hydrogen-passivated silicon (001) 2×1 surface having SB steps with rebonded edge atoms, reaction SiHCl3(g) + H* → SiHCl2* + HCl(g) (exchange with a surface group; the two bonds swap partners) at a surface Si atom that is rebonded to a step, surface cell area 4.73 nm² by transition-state theory on RPBE//r²SCAN+rVV10 (remark: not checked against measurements) => log10 of the reaction rate per free site in s⁻¹ from the gas at 1 Torr and 400 °C -16.7, log10 of the reaction rate per free site in s⁻¹ from the gas at 1 Torr and 600 °C -12.3, log10 of the reaction rate per free site in s⁻¹ from the gas at 1 Torr and 800 °C -9.4, log10 of the reaction rate per free site in s⁻¹ from the gas at 1 Torr and 1000 °C -7.5
clean Si(001)-(2×1), reaction AsH3(g) → AsH2* + H* (dissociative adsorption) at neighbouring atoms of two dimers in one row (bare Ge and bare Ge), surface cell area 2.36 nm² by transition-state theory on RPBE//r²SCAN+rVV10 (remark: r2SCAN+rVV10 missed its lab check on barriers; a state with two lone dangling bonds may have a lower, spin-polarized form) => log10 of the reaction rate per free site in s⁻¹ from the gas at 1 Torr and 400 °C 0.4, log10 of the reaction rate per free site in s⁻¹ from the gas at 1 Torr and 600 °C 0.9, log10 of the reaction rate per free site in s⁻¹ from the gas at 1 Torr and 800 °C 1.2, log10 of the reaction rate per free site in s⁻¹ from the gas at 1 Torr and 1000 °C 1.5, common logarithm of the rate constant in s⁻¹ for the adsorbed reactant to cross the barrier at 400 °C 9.2
OH-terminated SiO2(101) (α-cristobalite, single silanols, 4.9 OH nm⁻²), etch step (*O)3Si(SH) + HCl(g) → (*O)2SiCl(SH) + *OH (HCl breaking the Si-O back bond), 1.63 nm² supercell by transition-state theory on HSE06-D3(BJ)//r²SCAN+rVV10 (remark: r2SCAN+rVV10 missed its lab check on barriers) => log10 of the reaction rate per free site in s⁻¹ from the gas phase at 1 Torr and 25 °C -22.4, log10 of the reaction rate per free site in s⁻¹ from the gas phase at 1 Torr and 250 °C -11.8, log10 of the reaction rate per free site in s⁻¹ from the gas phase at 1 Torr and 600 °C -6.1, log10 of the rate constant in s⁻¹ for passage from the adsorbed state through the TS at 25 °C -19.0, log10 of the rate constant in s⁻¹ for passage from the adsorbed state through the TS at 250 °C -5.4, log10 of the rate constant in s⁻¹ for passage from the adsorbed state through the TS at 600 °C 1.8
(110) surface of germanium with every outermost atom terminated by a single hydrogen atom, etch step (*Ge)(*GeH)2GeH + H2(g) → (*Ge)(*GeH)GeH2 + *GeH2 (H2 breaking the Ge-Ge chain bond), 1.36 nm² supercell by transition-state theory on HSE06-D3(BJ)//r²SCAN+rVV10 with a CCSD(T) cluster correction (remark: r2SCAN+rVV10 missed its lab check on barriers) => log10 of the reaction rate per free site in s⁻¹ from the gas phase at 1 Torr and 25 °C -47.8, log10 of the reaction rate per free site in s⁻¹ from the gas phase at 1 Torr and 250 °C -25.1, log10 of the reaction rate per free site in s⁻¹ from the gas phase at 1 Torr and 600 °C -13.0